Q: What does GGA-PBE give for ordered Hf0.5Zr0.5N (11-20) (space group P-6m2) (4.7 Å slab) (remark: doubtful: it includes the strain energy of another functional's geometry)?
A: The surface energy γ is 2.57 J m⁻².

Task: estimate the GGA-PBEsol result for the (11-20) surface of NiAs-type CrSb (space group P63/mmc) (7.9 Å film).
Answer: surface energy γ 1.28 J m⁻²

Task: estimate the EAM (force field) result for the (11-20) surface of CoAg (space group P-6m2) (8.0 Å film).
Answer: surface energy γ 1.25 J m⁻²

Task: estimate the SevenNet-l3i5 (machine-learned potential) result for ordered CdS0.5Te0.5 (11-20) (space group P3m1) (8.6 Å slab).
Answer: surface energy γ 0.15 J m⁻²

Task: estimate the GGA-PBEsol result for Rb2SiBrI5 (100) (space group I4mm) (11.8 Å slab).
Answer: surface energy γ 0.09 J m⁻²

Q: What does PBEsol+D3(BJ) give for the (001) surface of BaH2 (space group Pnma) (3.9 Å film) (remark: doubtful: it includes the strain energy of another functional's geometry)?
A: The surface energy γ is 0.68 J m⁻².

Q: What does PW91 give for WC-type NbN (11-20) (7.3 Å slab) (remark: doubtful: it includes the strain energy of another functional's geometry)?
A: The surface energy γ is 2.87 J m⁻².

Q: What does GGA-PBEsol give for TiN (001) (10.6 Å slab) (remark: doubtful: it includes the strain energy of another functional's geometry)?
A: The surface energy γ is 1.57 J m⁻².

Measurements on TiC (Fm-3m) find a mean surface energy of 1.19 J/m² (polycrystal).
Q: What does MEAM (force field) give for rock-salt TiC (001) (space group Fm-3m) (6.4 Å slab)?
A: The surface energy γ is 2.96 J m⁻².

When W (Im-3m) is measured, the mean surface energy is 2.8 J/m² (solid-vapor surface).
Task: estimate the r²SCAN result for W (110) (8.9 Å slab) (remark: doubtful: it includes the strain energy of another functional's geometry).
Answer: surface energy γ 3.55 J m⁻²

Q: What does SevenNet-0 (machine-learned potential) give for the (100) surface of ZrTiO4 (space group C2/m) (10.1 Å film)?
A: The surface energy γ is 1.04 J m⁻².

Task: estimate the PET-OMAD-S (machine-learned potential) result for In3N2As (100) (space group Imm2) (7.5 Å slab).
Answer: surface energy γ 0.80 J m⁻²

Q: What does WC give for gamma-TiAl (110) (4.0 Å slab) (remark: doubtful: it includes the strain energy of another functional's geometry)?
A: The surface energy γ is 1.85 J m⁻².

Q: What does GGA-PBE give for the (100) surface of CoAuAs2S2 (space group P21) (11.8 Å film)?
A: The surface energy γ is 0.36 J m⁻².

Q: What does CHGNet 0.3.0 (machine-learned potential) give for HfN (10-10) (space group P63/mmc) (5.4 Å slab)?
A: The surface energy γ is 1.01 J m⁻².

Task: estimate the GGA-PBE result for TiBrCl (100) (space group P4/nmm) (11.5 Å slab).
Answer: surface energy γ 0.10 J m⁻²